We ran PBEsol on HSE06 geometries on C on N's site next to a vacancy of B in BN in F-43m (charge 0, spin 1, about C3v symmetry, nucleus: B with 4 N at 1.56 Å, 2.89 Å from the atom with the most spin, mean of 3 alike) and found that its isotropic component of the boron-11 hyperfine interaction is -1.02 MHz, its ¹¹B anisotropic hyperfine constant b (A∥ = a + 2b) is 0.34 MHz, its ¹¹B quadrupolar coupling constant CQ is 0.01 MHz and its local spin population from Voronoi analysis is -0.001 electrons.